Computed values

We ran DFT-LDA on polar orthorhombic (Pca21) HfO2 with Ti on 12.5% of the cation sites (stress-free, one quasi-random Hf28Ti4O64 cell, uniform polarization reversal through the tetragonal structure) (remark: the same calculation in r2SCAN+rVV10 missed its lab check; the tetragonal structure is distorted; real films switch at far lower fields) and found that its intrinsic coercive field from max. dE/dP along the path, forward switching is 15.6 MV/cm and its E_c,int from the path's maximum slope, backward direction is 18.6 MV/cm. When the gas-phase dissociative electron attachment e⁻ + RhMe(CO)4 → RhMe(CO)3⁻ + CO is calculated with r2SCAN-D4//ωB97X-D3(BJ) (remark: not checked against measurements), the E_th (thermochemical, 0 K) is -0.45 eV. We ran optB88-vdW//rev-vdW-DF2 on the elementary step RuCl₂(CO)₂* → RuCl₂(CO)* + CO* on the Ru/Si-terminated (110) surface of RuSi in the CsCl structure type (remark: the same calculation in rev-vdW-DF2 missed its lab check; further bonds break past the saddle) and found that its reaction barrier measured from the adsorbed reactant is 0.72 eV. When a Zn atom (with a share of the trapped electrons; neighbours O at 1.91 and 1.93 Å; nearest metal In at 2.57 Å; 4.62 Å from the defect) at interstitial H (charge -1; as a hydroxyl; nearest metals In at 2.6 Å, Ga at 2.6 Å, Ga at 2.8 Å, In at 2.8 Å and In at 3.1 Å) in non-crystalline In–Ga–Zn oxide with [In]:[Ga]:[Zn] = 10:1:1 is calculated with LAK on r2SCAN geometries (remark: such values missed their lab check; a learned potential made the glass; it may ionize in a larger cell; metals trap two of the electrons, and in HSE06 such forms are almost never as stable as charge +1; includes a lasting rearrangement of the glass), the electric quadrupole interaction constant C_Q(⁶⁷Zn) is 45.3 MHz and the EFG asymmetry parameter η is 0.32. We ran r2SCAN on r2SCAN+rVV10 geometries on an O atom (bonded to C) of gaseous pivalic acid (tBuCOOH) (free molecule) and found that its Bader effective charge of oxygen in the ground state is -1.19 e and its Bader atomic charge q(O) in the core-hole final state, hole charge counted is -0.66 e. When a free-standing (001) film of 6 cation layers cut from tetragonal (P42/nmc) ZrO2 (indexed on a 3.6 × 3.6 × 5.2 Å cell, with 3 H2O taken up on each face per 26 Å² cell) is calculated with r2SCAN+rVV10 (remark: not checked against measurements; the film left that phase as it relaxed, and what it became depends on the search; some molecules are loosely bound and turn easily; sensitive to the arrangement of H), the cation sublattice layer spacing L1–L2 (L1 at the face with the higher vacuum level E_vac) is 2.689 Å, the cation sublattice layer spacing L2–L3 (L1 at the face with the higher vacuum level E_vac) is 2.682 Å, the cation sublattice layer spacing L3–L4 (L1 at the face with the higher vacuum level E_vac) is 2.665 Å, the cation sublattice layer spacing L4–L5 (L1 at the face with the higher vacuum level E_vac) is 2.639 Å and the cation sublattice layer spacing L5–L6 (L1 at the face with the higher vacuum level E_vac) is 2.654 Å. When Al₃Ta (space group I4/mmm, No. 139) (D022 structure, in tension along [110], other stresses relaxed) is calculated with r2SCAN meta-GGA, the Cauchy stress at 1% tensile strain is 3.09 GPa, the Cauchy stress at 2.5% tensile strain is 7.20 GPa, the Cauchy stress at 5% tensile strain is 12.9 GPa, the Cauchy stress at 7.5% tensile strain is 17.3 GPa, the Cauchy stress at 10% tensile strain is 20.7 GPa and the Cauchy stress at 12.5% tensile strain is 23.1 GPa. When a free-standing 3.06 nm thick (001) film of NiSi (space group Pnma, No. 62) (44 atomic planes, both surfaces ending in Si 0.59 Å above the adjacent Ni plane as cut) is calculated with r2SCAN meta-GGA, the relaxed interlayer spacing d_1,2 (layers numbered from the top) is 0.465 Å, the relaxed interlayer spacing d_2,3 (layers numbered from the top) is 0.631 Å and the relaxed interlayer spacing d_3,4 (layers numbered from the top) is 0.498 Å.